{"compound": "*CH3CH(CH3)OH → *CH3C(CH3)OH + *H on Mo(110) predosed with bromine to 5.3 atoms nm⁻²", "system": "supercell area of 1.12 nm²", "method": "RPBE//rev-vdW-DF2", "remark": "the layer rearranges into a higher form than its reference, and a lower one may exist", "energy of the activated complex relative to the reactant in the gas phase [eV]": 1.99, "difference in gas-referenced transition-state energy between the covered and clean surfaces (covered − clean) [eV]": 1.02}
{"compound": "Zn0.67Mg0.33O:S (wurtzite, 8.33% of anion sites substituted)", "system": "fully relaxed, single Zn32Mg16O44S4 SQS", "method": "r²SCAN+rVV10", "cell volume divided by the number of cation sites [Å^3]": 24.45, "axial ratio c/a": 1.598, "mean internal coordinate u": 0.3821}
{"compound": "AlAs", "space_group": "No. 216", "system": "substitutional Fe on the Al site at the As-core 30° Shockley partial, Burgers vector 1/6⟨112⟩, line along ⟨110⟩, glide plane (111), core structure: glide set, with its core atoms paired along the line, one defect per 16.1 Å of line", "method": "r2SCAN", "distance between iron and its closest atom in the bulk, charge -1 [angstrom]": 2.45, "Löwdin atomic charge on Fe in the bulk (q = -1) [e]": 0.98, "Hirshfeld magnetic moment of Fe in the bulk in charge state -1 [Bohr magnetons]": 3.38}
{"compound": "OH-terminated amorphous InGaZnO4 (6.9 OH nm⁻²)", "system": "band of the umbrella of CH3 bonded to Al (2 modes per cell) at the reacting site before the step O-H* + O-AlMe2* → (O)2AlMe* + CH4 (earlier: AlMe3 monomer binds at O-H and loses Me as CH4), 1.2 nm² surface cell", "method": "r²SCAN+rVV10", "remark": "not checked against measurements; one small patch, and a learned potential made the glass; noisy force constants", "infrared intensity I⊥ (per cell, field perpendicular to the surface plane) [km/mol]": 12}
{"compound": "ordered ZnSe0.25S0.75", "space_group": "No. 215", "system": "antimony substituting for sulfur (Sb_S), ordered phase of the alloy, optimal growth conditions for incorporation, chemical potentials of -0.15 eV (Sb) and -1.97 eV (S) relative to their elemental references", "method": "r²SCAN with HSE06 band edges", "remark": "not checked against measurements", "formation energy in the +2 charge state with the Fermi level at the valence band maximum [eV]": 0.49, "formation energy in the +1 charge state with the Fermi level at the valence band maximum [eV]": 0.63, "formation energy in the -1 charge state with the Fermi level at the valence band maximum [eV]": 2.93, "formation energy for EF in the middle of the band gap [eV]": 1.41}
{"compound": "aqueous conversion of [Cd(C3H4N2)2(H2O)4]²⁺ (octahedral, singlet, ligand bound by 2 ring N, protonated at ring N ×2) to [Cd(C3H4N2)2(H2O)5]²⁺ (pentagonal bipyramidal, singlet, ligand bound by 2 ring N, protonated at ring N ×2)", "system": "balanced by liquid water; ligand, in any protonation state: pyrazole", "method": "PBE0-D3(BJ)/SMD//B3LYP-D4 with no outer waters", "remark": "not checked against measurements", "ΔG° at 25 °C [kJ mol⁻¹]": 10.7}
{"compound": "RuH2(PF3)4 on Al-terminated RuAl(100) with a preadsorbed CH3CH(CH2)CH3 density of 1.9 × 10¹⁴ cm⁻²", "system": "supercell area of 1.61 nm²", "method": "rev-vdW-DF2", "remark": "an adsorbed state may be short-lived", "q_Bader(ads) [e]": -0.29, "adsorption-induced work function shift Δφ [eV]": -0.12, "highest-frequency harmonic mode of the adsorbate [1/cm]": 1928}
{"compound": "reaction 1/2 [Cu(Me-amd)]2(g) + 1/4 O3(g) → Cu(s) + 3/4 HMe-amd(g) + 1/4 CH3NC(CH3)NCO(g) + 1/4 O2(g)", "system": "HMe-amd: N,N'-dimethylacetamidine, Me-amd: N,N'-dimethylacetamidinate", "method": "optB88-vdW//rev-vdW-DF2", "remark": "this method missed its lab check, putting depositions too far uphill", "electronic reaction energy ΔEr [eV]": -1.08, "Gibbs free energy of reaction at 200 °C and 1 bar partial pressure of each gas [eV]": -1.56, "Gibbs free energy of reaction at 300 °C and 1 bar partial pressure of each gas [eV]": -1.66, "Gibbs free energy of reaction at 400 °C and 1 bar partial pressure of each gas [eV]": -1.75}
{"compound": "monoclinic ZrO2", "system": "aluminum substituting for zirconium neighboring yttrium substituting for zirconium (Al_Zr–Y_Zr), charge -1, spin 1/2, about C1 symmetry, nucleus: Zr with 7 O at 2.03 to 2.33 Å, 3.72 Å from the atom with the most spin", "method": "r²SCAN on HSE06 geometries", "remark": "this charge is never the stable one", "⁹¹Zr quadrupole coupling constant CQ [MHz]": -28.2, "Voronoi spin population of the atom [electrons]": -0.001}
{"compound": "amorphous In-Zn mixed oxide with a molar In-to-Zn ratio of 1:1", "system": "O atom (bonded to 2 In and 2 Zn; 3.74 Å from the defect) at interstitial H (charge -1; as a hydroxyl; nearest metals In at 2.5 Å, In at 2.7 Å, In at 2.8 Å, In at 2.8 Å and In at 3.1 Å)", "method": "LAK on r²SCAN geometries", "remark": "such values missed their lab check; a learned potential made the glass; it may ionize in a larger cell; metals trap two of the electrons, and in HSE06 such forms are almost never as stable as charge +1", "¹⁷O quadrupole coupling C_Q (eQV_zz/h) [MHz]": 2.42}
{"compound": "α-cristobalite SiO2(101) with 4.9 single silanols per nm²", "system": "Sb atom (in BrHOSb; bonded to O and Br, and to O of the surface) of the adsorbed product of the step O-SbBr2* + H2O → O-SbBr(OH)* + HBr (earlier: SbBr3 binds at O-H and loses Br as HBr), coverage 0.61 per nm²", "method": "r²SCAN on r²SCAN+rVV10 geometries", "remark": "the product may have lower forms", "Bader effective charge of antimony in the ground state [e]": 1.81}
{"compound": "(0001) β-Si3N4 bearing 6.0 Si-H bonds and 6.0 NH groups per nm²", "system": "etch step (*N)2(*NH)SiH + HF(g) + H2O(g) → (*N)2SiHF···*NH2 + H2O(g) (HF adding across the Si-N back bond (to *NH), with H2O as the proton's relay), cell area 1.50 nm²", "method": "r²SCAN+rVV10", "remark": "this method missed its lab check on barriers; a lower path may exist", "E_act (adsorbed reactants → TS) [eV]": 1.10, "relative TS energy (separated reactants = 0) [eV]": 0.05, "reverse barrier from the adsorbed products [eV]": 0.49}
{"compound": "an extra Be atom in hydrogenated amorphous silicon nitride (SiN:H) with 20% H", "system": "Fermi level at mid-gap", "method": "PBEsol on r²SCAN geometries", "remark": "not checked against measurements; the glass is a bond-switching model; no lower charge was tried; the guest binds to a flaw of the glass in some cells; this method may prefer other sites", "equilibrium charge state [e]": 0.00}
{"compound": "the reaction 2 Al(CH3)3(g) + 1/2 [NiCl2]2(g) → Ni(s) + 2 Al(CH3)2Cl(g) + 2 CH3(g)", "method": "ωB97M(2) with measured sublimation enthalpies", "remark": "the same calculation in ωB97M-V missed its lab check", "heat of reaction at 298 K (ΔH) [eV]": 0.71}
{"compound": "AlN", "space_group": "F-43m", "system": "in tension along [100], other stresses relaxed", "method": "r2SCAN", "remark": "past the first instability in r2SCAN", "frequency of the softest non-translational phonon mode in a small supercell under 22.5% tensile strain (negative values denote imaginary modes) [THz]": 4.82, "frequency of the softest non-translational phonon mode in a small supercell under 25% tensile strain (negative values denote imaginary modes) [THz]": 4.58, "frequency of the softest non-translational phonon mode in a small supercell under 40% tensile strain (negative values denote imaginary modes) [THz]": -8.74}
{"compound": "H/Ge(001)-(2×1), H-covered everywhere but the reaction site", "system": "reaction CH3* + H* → CH4(g) (recombinative desorption) at the two atoms of one dimer (Ge-CH3 and Sn-H), 2.56 nm² supercell", "method": "rev-vdW-DF2//r²SCAN+rVV10", "remark": "not checked against measurements; the surface rearranged as it relaxed", "ΔE_rxn (separated products) [eV]": 0.30, "reaction energy with products still adsorbed [eV]": 0.14, "energy of desorption of the gaseous product [eV]": 0.16}